Computed values

At the DFT-r2SCAN level, the (110) surface of ZrSnO4 [Pmmm] shows a surface formation energy of 1.38 J m⁻².